First-principles data

r2SCAN predicts that strontium hexafluorozirconate [Cmme] has a heat of formation of -4.2 eV per atom.
PBE predicts that TlAlTe2 [I-4m2] has a heat of formation of -0.4 eV per atom.
r2SCAN gives CoMnSi2N4 [Pc] a heat of formation of -0.9 eV per atom.
r2SCAN predicts that 12442-type KCa2Fe4As4F2 has a heat of formation of -1.4 eV per atom.
r2SCAN+U predicts that Ba3NiO4 [R3c] has a heat of formation of -2.4 eV per atom.
r2SCAN predicts that AgLuAu2F6 [P-1] has a heat of formation of -2.1 eV per atom.
r2SCAN predicts that RbZnSb [P63/mmc] has a heat of formation of -0.5 eV per atom.
When Sb2O3 (phase not stated) is measured, the formation enthalpy is -164.9 kcal/mol (298 K). r2SCAN gives diantimony trioxide [P4_2/nmc] a heat of formation of -1.4 eV per atom.
r2SCAN+rVV10 predicts that CsZnBi [P6_3/mmc] has a heat of formation of -0.4 eV per atom.
r2SCAN gives K2Cu2Cd(CN)6 [C2/m] a heat of formation of 0.1 eV per atom.
r2SCAN+rVV10 predicts that TaON [Pca21] has a heat of formation of -2.2 eV per atom.
HSE06 predicts that NaC2O2 [Immm] has a heat of formation of -1.0 eV per atom.